Relaxed structures from a DFT study of interstitial Be at the As core of the 90° Shockley partial in BAs (F-43m)

They can include metastable forms and reference structures, such as a clean host or a free molecule. Learned potentials proposed many of the starting structures, and made any amorphous part.

The defect in the dipole's cell (As288B288Be, charge -1), relaxed in r2SCAN:
577
Lattice="16.5858 -16.6472 0.0114 18.557 16.6472 -0.0169 0 0 13.5337" pbc="T T T"
As 17.338 -14.208 0.028
B 19.248 -13.493 0.025
As 13.269 -11.477 0.015
As 19.154 -11.42 0.015
B 15.226 -10.755 0.015
B 21.07 -10.695 0.008
As 9.271 -8.71 0.006
As 15.194 -8.671 0.011
As 21.041 -8.64 0.005
B 17.154 -7.971 0.011
As 17.176 -5.892 0.011
B 7.26 -5.178 0.005
B 13.257 -5.188 0.006
B 19.14 -5.197 0.009
B 24.93 -5.246 0.001
As 24.976 -3.199 0.007
As 30.673 -3.238 0.017
As 7.197 -3.082 0.001
As 13.337 -3.097 0.008
As 19.222 -3.123 0.013
B 26.907 -2.574 0.008
B 3.231 -2.429 0.025
B 15.349 -2.422 0.011
B 21.188 -2.431 0.009
As 21.344 -0.354 0.019
As 32.379 -0.396 0.048
As 15.563 -0.344 0.025
B 17.545 0.347 0.015
B 23.311 0.325 0.021
B 1.025 0.352 0.047
As 29.976 2.298 0.026
As 17.774 2.422 0.011
As 23.64 2.391 0.013
As 6.493 2.493 0.005
As 12.057 2.554 0.02
B 19.758 3.118 0.013
B 25.693 3.052 0.036
B 31.924 3.092 0.005
B 13.991 3.177 0.006
As 25.795 5.146 0.004
As 14.071 5.228 0.001
As 19.873 5.195 0.006
B 27.809 5.798 -0.001
B 16.014 5.901 0.002
B 21.853 5.881 0.008
As 16.053 7.961 0
As 21.897 7.965 0.003
B 17.994 8.658 0
B 23.868 8.655 0.002
As 12.195 10.672 -0.011
As 17.985 10.729 0
As 23.86 10.751 -0.002
B 14.121 11.364 -0.001
B 19.923 11.431 0.001
As 19.854 13.507 0.005
B 15.972 14.165 0.007
As 27.042 -0.54 0.072
As 3.014 -0.336 0.071
B 30.416 0.242 0.068
B 6.75 0.395 0.076
B 11.598 0.569 0.296
B 9.947 0.566 0.992
As 9.322 2.545 1.524
B 10.279 -5.137 1.646
As 10.305 -3.015 1.588
B 7.363 5.98 1.639
As 14.413 -14.232 1.715
B 16.338 -13.506 1.714
As 16.234 -11.434 1.707
As 22.041 -11.387 1.69
B 12.244 -10.806 1.703
B 18.171 -10.73 1.705
As 12.229 -8.691 1.695
As 18.136 -8.657 1.701
As 23.932 -8.633 1.672
B 8.284 -7.981 1.701
B 14.204 -7.981 1.704
B 20.078 -7.954 1.698
B 25.874 -7.983 1.686
As 8.291 -5.851 1.691
As 14.225 -5.884 1.704
As 20.099 -5.887 1.699
As 25.876 -5.95 1.69
B 27.818 -5.323 1.692
B 16.208 -5.199 1.705
B 22.049 -5.201 1.692
As 27.827 -3.305 1.693
As 4.255 -3.103 1.718
As 16.291 -3.117 1.711
As 22.122 -3.133 1.697
B 29.724 -2.574 1.713
B 24.077 -2.466 1.697
B 6.211 -2.367 1.728
B 12.383 -2.36 1.682
B 18.278 -2.426 1.708
As 24.212 -0.389 1.713
As 18.453 -0.35 1.719
B 20.435 0.344 1.718
B 26.164 0.283 1.708
B 33.289 0.335 1.72
B 14.683 0.36 1.727
As 26.699 2.305 1.698
As 14.887 2.438 1.7
As 20.701 2.416 1.711
As 3.647 2.458 1.709
B 28.856 2.939 1.694
B 16.846 3.123 1.703
B 22.722 3.095 1.723
B 5.522 3.201 1.688
B 11.172 3.309 1.68
As 28.816 5.083 1.69
As 16.955 5.196 1.695
As 22.827 5.179 1.705
As 11.199 5.315 1.685
B 24.83 5.845 1.709
B 13.138 5.937 1.688
B 18.915 5.892 1.697
As 13.159 7.974 1.687
As 18.962 7.968 1.693
As 24.864 7.957 1.696
B 15.095 8.65 1.692
B 20.92 8.665 1.694
As 15.085 10.702 1.695
As 20.914 10.747 1.694
B 17.007 11.413 1.693
B 22.869 11.456 1.692
As 16.944 13.48 1.697
B 18.854 14.197 1.696
As 18.658 16.29 1.709
As 29.478 -0.546 1.764
As 12.722 -0.286 1.766
B 3.984 0.378 1.773
As 6.046 -0.264 1.868
As 9.844 -0.239 3.025
B 8.35 3.285 3.247
B 9.406 -2.304 3.289
As 27.051 -0.585 3.295
As 8.328 5.309 3.309
As 17.338 -14.205 3.409
B 19.248 -13.488 3.408
As 13.281 -11.462 3.395
As 19.153 -11.419 3.397
B 15.234 -10.748 3.397
B 21.073 -10.709 3.389
As 9.275 -8.7 3.39
As 15.201 -8.666 3.394
As 21.042 -8.648 3.387
B 11.244 -7.969 3.382
B 17.158 -7.969 3.393
B 22.975 -7.956 3.371
As 17.181 -5.891 3.393
As 22.987 -5.908 3.382
As 11.255 -5.847 3.366
B 24.929 -5.256 3.379
B 13.248 -5.169 3.396
B 19.142 -5.196 3.391
B 7.312 -5.119 3.393
As 24.961 -3.214 3.388
As 30.663 -3.218 3.407
As 13.305 -3.071 3.406
As 19.23 -3.123 3.393
As 7.305 -2.979 3.39
B 26.899 -2.597 3.379
B 3.214 -2.432 3.402
B 15.332 -2.413 3.406
B 21.195 -2.433 3.393
As 21.375 -0.359 3.404
As 32.377 -0.381 3.4
As 2.993 -0.338 3.421
As 15.534 -0.336 3.446
B 17.53 0.349 3.422
B 23.353 0.293 3.431
B 30.417 0.281 3.387
B 1.023 0.355 3.408
B 11.783 0.393 3.441
As 29.988 2.347 3.379
As 17.773 2.424 3.398
As 23.697 2.359 3.415
As 12.018 2.483 3.369
As 6.47 2.562 3.394
B 25.792 2.998 3.422
B 13.965 3.141 3.387
B 19.757 3.121 3.396
B 31.934 3.108 3.379
As 25.828 5.118 3.405
As 14.057 5.208 3.38
As 19.876 5.199 3.389
B 27.829 5.819 3.385
B 16.005 5.888 3.385
B 21.858 5.889 3.39
B 10.248 5.979 3.369
As 10.251 8.006 3.375
As 16.047 7.951 3.383
As 21.906 7.977 3.384
B 12.197 8.646 3.379
B 17.989 8.653 3.384
B 23.883 8.677 3.383
As 12.194 10.68 3.38
As 17.981 10.724 3.384
As 23.888 10.785 3.38
B 14.118 11.378 3.39
B 19.917 11.428 3.384
As 19.846 13.503 3.385
B 15.967 14.176 3.386
B 6.932 0.566 3.692
B 8.573 0.56 4.4
As 9.188 2.528 4.925
As 10.292 -3.014 5.038
B 7.37 5.968 5.026
As 14.404 -14.23 5.099
B 16.333 -13.51 5.1
As 16.233 -11.435 5.092
As 22.038 -11.379 5.089
B 12.274 -10.766 5.085
B 18.169 -10.733 5.09
As 12.247 -8.67 5.076
As 18.133 -8.66 5.086
As 23.937 -8.636 5.059
B 8.285 -7.981 5.083
B 14.215 -7.969 5.084
B 20.074 -7.961 5.08
B 25.874 -7.968 5.073
As 8.291 -5.856 5.081
As 14.235 -5.88 5.082
As 20.093 -5.897 5.081
As 25.877 -5.933 5.077
B 27.819 -5.294 5.08
B 16.215 -5.197 5.084
B 22.036 -5.214 5.075
B 10.274 -5.137 5.063
As 27.815 -3.261 5.081
As 22.111 -3.158 5.08
As 4.236 -3.12 5.085
As 16.302 -3.119 5.087
B 24.047 -2.495 5.08
B 29.691 -2.508 5.083
B 6.171 -2.37 5.081
B 12.334 -2.354 5.12
B 18.288 -2.425 5.085
As 24.334 -0.472 5.081
As 18.478 -0.35 5.094
As 29.56 -0.409 5.084
B 20.45 0.345 5.086
B 27.553 0.277 5.083
B 33.287 0.337 5.092
B 3.865 0.375 5.125
B 14.56 0.367 5.149
As 26.968 2.315 5.079
As 14.869 2.438 5.089
As 20.708 2.417 5.082
As 3.642 2.465 5.09
B 16.837 3.119 5.084
B 22.726 3.099 5.08
B 28.946 3.057 5.078
B 5.525 3.221 5.09
B 11.124 3.183 5.056
As 28.871 5.147 5.073
As 11.171 5.244 5.056
As 16.951 5.194 5.078
As 22.831 5.181 5.077
B 13.117 5.903 5.07
B 18.913 5.89 5.077
B 24.832 5.854 5.074
As 13.147 7.952 5.068
As 18.961 7.965 5.075
As 24.865 7.96 5.072
B 15.088 8.636 5.073
B 20.918 8.662 5.074
As 15.083 10.69 5.072
As 20.91 10.742 5.073
B 17.005 11.413 5.074
B 22.862 11.446 5.071
As 16.944 13.485 5.076
B 18.859 14.198 5.079
As 18.675 16.294 5.09
As 5.812 -0.285 5.172
As 12.487 -0.262 5.242
As 8.68 -0.266 6.403
As 11.269 -5.869 6.749
B 9.142 -2.333 6.663
B 23.353 0.293 6.734
As 23.697 2.36 6.745
B 25.792 2.998 6.735
B 8.346 3.264 6.658
As 25.828 5.118 6.745
As 8.319 5.294 6.713
B 10.246 5.96 6.745
As 10.249 7.995 6.749
As 17.339 -14.206 6.796
B 19.248 -13.492 6.793
As 13.281 -11.459 6.782
As 19.154 -11.419 6.783
B 15.233 -10.746 6.785
B 21.07 -10.696 6.776
As 9.276 -8.7 6.776
As 15.199 -8.663 6.779
As 21.04 -8.641 6.773
B 11.249 -7.98 6.765
B 17.158 -7.967 6.779
B 22.975 -7.953 6.755
As 17.179 -5.89 6.779
As 22.987 -5.905 6.764
B 24.93 -5.254 6.774
B 7.261 -5.177 6.773
B 13.26 -5.184 6.774
B 19.141 -5.197 6.775
As 24.961 -3.212 6.772
As 30.661 -3.22 6.76
As 7.198 -3.082 6.769
As 13.339 -3.095 6.776
As 19.226 -3.123 6.778
B 26.9 -2.596 6.784
B 3.233 -2.428 6.792
B 15.35 -2.42 6.777
B 21.193 -2.433 6.77
As 21.373 -0.359 6.767
As 32.374 -0.381 6.777
As 3.02 -0.335 6.838
As 15.562 -0.344 6.791
B 17.544 0.347 6.777
B 30.416 0.281 6.783
B 1.036 0.355 6.812
B 6.751 0.396 6.845
As 29.988 2.348 6.78
As 17.773 2.422 6.773
As 6.492 2.493 6.772
As 12.056 2.555 6.787
B 19.755 3.119 6.768
B 31.933 3.109 6.779
B 13.989 3.178 6.773
As 14.069 5.229 6.767
As 19.873 5.195 6.768
B 27.828 5.819 6.759
B 16.013 5.901 6.767
B 21.853 5.883 6.764
As 16.053 7.959 6.765
As 21.898 7.967 6.765
B 12.195 8.64 6.757
B 17.994 8.659 6.765
B 23.868 8.658 6.762
As 12.193 10.676 6.758
As 17.986 10.728 6.765
As 23.861 10.753 6.762
B 14.117 11.375 6.753
B 19.924 11.432 6.766
As 19.856 13.508 6.77
B 15.964 14.175 6.763
As 27.054 -0.585 6.871
B 11.598 0.57 7.064
B 9.948 0.566 7.76
As 9.322 2.545 8.291
As 23.932 -8.633 8.441
B 10.279 -5.137 8.414
As 10.305 -3.015 8.356
B 12.383 -2.36 8.449
As 29.479 -0.547 8.404
B 22.722 3.095 8.438
B 11.172 3.31 8.448
As 22.828 5.178 8.45
B 24.83 5.845 8.442
B 7.363 5.98 8.407
As 24.864 7.956 8.447
As 15.085 10.702 8.449
As 14.413 -14.232 8.481
B 16.338 -13.506 8.485
As 16.234 -11.434 8.476
As 22.041 -11.387 8.458
B 12.244 -10.806 8.472
B 18.171 -10.73 8.474
As 12.229 -8.692 8.464
As 18.136 -8.657 8.469
B 8.284 -7.981 8.467
B 14.204 -7.981 8.472
B 20.078 -7.954 8.466
B 25.874 -7.983 8.457
As 8.291 -5.851 8.46
As 14.225 -5.885 8.472
As 20.099 -5.887 8.466
As 25.876 -5.949 8.462
B 27.817 -5.324 8.468
B 16.208 -5.199 8.472
B 22.049 -5.201 8.459
As 27.827 -3.306 8.47
As 4.255 -3.103 8.485
As 16.291 -3.117 8.477
As 22.122 -3.133 8.463
B 29.723 -2.575 8.454
B 24.077 -2.467 8.463
B 6.211 -2.367 8.495
B 18.278 -2.426 8.471
As 24.213 -0.389 8.45
As 12.722 -0.286 8.533
As 18.453 -0.35 8.477
B 20.436 0.344 8.459
B 26.165 0.283 8.456
B 33.289 0.335 8.458
B 3.983 0.378 8.542
B 14.683 0.36 8.493
As 26.699 2.305 8.46
As 14.887 2.438 8.466
As 20.701 2.415 8.455
As 3.647 2.458 8.477
B 28.856 2.939 8.463
B 16.846 3.124 8.466
B 5.522 3.201 8.456
As 28.816 5.083 8.456
As 16.955 5.196 8.46
As 11.199 5.315 8.452
B 13.138 5.937 8.455
B 18.915 5.892 8.459
As 13.159 7.974 8.453
As 18.962 7.967 8.458
B 15.095 8.651 8.453
B 20.92 8.665 8.457
As 20.914 10.747 8.459
B 17.007 11.413 8.454
B 22.869 11.456 8.458
As 16.943 13.48 8.451
B 18.853 14.197 8.457
As 18.658 16.29 8.464
As 6.046 -0.265 8.636
As 9.844 -0.239 9.792
B 8.35 3.284 10.014
B 11.238 -7.978 10.15
B 22.976 -7.953 10.14
As 11.252 -5.852 10.134
As 22.99 -5.903 10.149
B 9.406 -2.304 10.056
As 27.042 -0.54 10.093
As 32.382 -0.395 10.13
B 30.417 0.241 10.101
B 23.313 0.325 10.144
As 29.976 2.297 10.133
As 23.64 2.391 10.147
As 12.019 2.483 10.136
B 25.693 3.052 10.121
As 25.795 5.145 10.146
As 14.058 5.207 10.147
As 8.328 5.309 10.077
B 27.809 5.798 10.145
B 21.858 5.887 10.145
B 10.249 5.978 10.137
As 10.252 8.004 10.143
As 16.047 7.953 10.147
As 21.905 7.976 10.146
B 12.198 8.642 10.147
B 17.99 8.653 10.15
B 23.883 8.673 10.143
As 12.197 10.675 10.149
As 17.98 10.725 10.148
As 23.888 10.783 10.144
B 14.123 11.367 10.144
B 19.916 11.427 10.149
B 15.974 14.166 10.142
As 17.337 -14.207 10.177
B 19.247 -13.488 10.176
As 13.27 -11.48 10.163
As 19.153 -11.419 10.165
B 15.226 -10.757 10.166
B 21.074 -10.708 10.157
As 9.27 -8.711 10.16
As 15.196 -8.674 10.162
As 21.043 -8.646 10.155
B 17.155 -7.972 10.161
As 17.178 -5.894 10.16
B 13.245 -5.173 10.164
B 19.141 -5.197 10.158
B 24.931 -5.248 10.152
B 7.311 -5.12 10.161
As 24.975 -3.2 10.154
As 30.675 -3.237 10.15
As 13.304 -3.073 10.174
As 19.226 -3.123 10.159
As 7.304 -2.979 10.158
B 26.907 -2.574 10.154
B 3.212 -2.433 10.169
B 15.331 -2.414 10.173
B 21.191 -2.431 10.154
As 21.347 -0.355 10.152
As 2.987 -0.339 10.188
As 15.534 -0.337 10.211
B 17.532 0.349 10.185
B 1.012 0.353 10.172
B 11.784 0.393 10.208
As 17.774 2.423 10.16
As 6.471 2.561 10.161
B 13.967 3.14 10.154
B 19.759 3.12 10.152
B 31.924 3.09 10.153
As 19.876 5.198 10.15
B 16.006 5.889 10.151
As 19.843 13.503 10.15
B 6.931 0.566 10.46
B 8.573 0.56 11.167
As 9.188 2.527 11.692
As 12.225 -8.7 11.843
As 23.938 -8.635 11.825
B 8.281 -7.985 11.85
B 20.076 -7.957 11.847
B 25.875 -7.968 11.84
As 8.289 -5.858 11.848
As 14.226 -5.892 11.849
As 20.095 -5.89 11.849
As 25.88 -5.932 11.844
B 27.822 -5.292 11.847
B 22.043 -5.204 11.842
B 10.272 -5.139 11.83
As 27.831 -3.258 11.848
As 22.111 -3.14 11.847
As 10.292 -3.015 11.805
B 29.739 -2.577 11.85
B 24.063 -2.485 11.847
B 6.169 -2.371 11.848
As 24.156 -0.417 11.849
B 26.066 0.164 11.849
Be 27.887 0.479 11.849
As 26.599 2.339 11.846
As 20.694 2.421 11.849
B 28.901 2.902 11.845
B 22.701 3.11 11.847
B 11.124 3.182 11.823
As 28.808 5.065 11.84
As 11.172 5.243 11.823
As 16.953 5.195 11.845
As 22.818 5.189 11.844
B 13.119 5.901 11.837
B 18.916 5.888 11.844
B 24.817 5.862 11.841
B 7.371 5.968 11.793
As 13.149 7.949 11.835
As 18.961 7.964 11.842
As 24.858 7.964 11.839
B 15.089 8.636 11.839
B 20.919 8.658 11.841
As 15.084 10.691 11.839
As 20.909 10.74 11.84
B 17.005 11.412 11.841
B 22.862 11.442 11.837
As 16.944 13.483 11.843
B 18.857 14.196 11.846
As 14.399 -14.242 11.866
B 16.33 -13.515 11.867
As 16.229 -11.44 11.859
As 22.038 -11.379 11.856
B 12.242 -10.82 11.852
B 18.168 -10.734 11.857
As 18.133 -8.66 11.853
B 14.202 -7.989 11.851
B 16.209 -5.204 11.851
As 4.234 -3.122 11.851
As 16.298 -3.123 11.854
B 12.334 -2.355 11.887
B 18.284 -2.428 11.852
As 29.718 -0.534 11.851
As 18.472 -0.351 11.861
As 5.809 -0.285 11.939
B 20.443 0.348 11.853
B 33.259 0.324 11.859
B 3.861 0.374 11.892
B 14.563 0.367 11.915
As 14.872 2.437 11.856
As 3.642 2.464 11.857
B 16.842 3.119 11.85
B 5.525 3.221 11.857
As 18.661 16.29 11.857
As 12.488 -0.263 12.009
As 8.679 -0.267 13.169
B 9.141 -2.333 13.43
B 8.346 3.264 13.425
B 11.243 -7.989 13.531
B 22.976 -7.95 13.52
As 11.266 -5.874 13.514
As 22.99 -5.901 13.53
As 8.32 5.294 13.479
B 10.246 5.958 13.511
As 10.25 7.993 13.515
B 12.196 8.637 13.523
